Computed values

Compound	Symmetry	Theory	Result
Rb2CrCl3F	Immm	r2SCAN+U+rVV10	separation of the two highest valence bands in the VBM spin channel 1.27 eV
ZnRu₂Sc₄	R3̄m	DFT-r2SCAN	electric field gradient V_zz at Ru 1.83 ×10²¹ V/m²; η_Q(Ru) 0.00; magnitude of e²qQ/h at the Ru site 20.3 MHz; highest pure quadrupole resonance frequency of ruthenium 6.10 MHz; electric field gradient V_zz at Zn -0.14 ×10²¹ V/m²; η_Q(Zn) 0.00
GaIn₇P₈	F4̄3m	r2SCAN+rVV10 shifted to the HSE06 gap	α at 589 nm (direct transitions only) 3.7 per μm; limiting efficiency of a 0.5-micrometre-thick solar cell based on the direct absorption spectrum 30.0 %
PaRb₂I₅Cl	I4mm	r2SCAN+rVV10	shortest Pa–Cl bond length 2.59 Å; shortest Pa–I bond length 2.99 Å; shortest Rb–I bond length 4.03 Å
Gd₄Se₃S₄	C2/m	r2SCAN+rVV10	maximum sphere-projected spin moment 6.96 Bohr magnetons; energy change from the most favourable altermagnetic order to the most favourable competing order -1.1 meV per magnetic atom
LaBa₅	Cm	DFT-r2SCAN	mean atoms-in-molecules (AIM) charge on Ba 0.27 e; mean atoms-in-molecules (AIM) charge on La -1.36 e
BiInPd₆Ba₂	C2/m	DFT-r2SCAN	calculated bandgap 0.00 eV
HgBa₂O₂Br₂	C2/m	r2SCAN+rVV10	volume 25.9 Å³/atom
NpPa₂AcO₈	I4̄m2	DFT-r2SCAN	in-plane (ab) hole effective mass 4.5 m0; effective mass of holes in the c direction 37 m0
Na2InGaF6	R3	DFT-r2SCAN	valence-band separation E_v1 − E_v2 2.87 eV
RuTaTi₄	C2/m	DFT-r2SCAN	incompressibility 154 GPa
Ga₄CuIrY₂	Amm2	DFT-r2SCAN	mean atoms-in-molecules (AIM) charge on Y 1.67 e; mean atoms-in-molecules (AIM) charge on Ir -1.70 e; mean atoms-in-molecules (AIM) charge on Cu -0.73 e; mean atoms-in-molecules (AIM) charge on Ga -0.23 e
RbMnNpO6	P312	r2SCAN+U	Np 5f orbital occupancy per atom 3.5; occupied Np 5f band center relative to the valence band maximum -2.19 eV; O 2p orbital occupancy per atom 4.6; occupied O 2p band center relative to the valence band maximum -2.54 eV
Rb2KTlBr6	P21/c	r2SCAN+rVV10	electric field gradient V_zz at Rb -1.77 ×10²¹ V/m²; η_Q(Rb) 0.37; magnitude of e²qQ/h at the Rb site 5.71 MHz; highest pure quadrupole resonance frequency of rubidium 2.92 MHz; electric field gradient V_zz at K 0.57 ×10²¹ V/m²; η_Q(K) 0.44
C₇H₈O₂S	P2₁/c	r2SCAN + SOC	band gap E_g including spin-orbit coupling (r2SCAN) 4.45 eV
Sc₃TlK₂F₁₂	R3̄m	DFT-r2SCAN	calculated minimum vertical gap between the valence and conduction bands 5.54 eV; calculated E_g^SOC 5.46 eV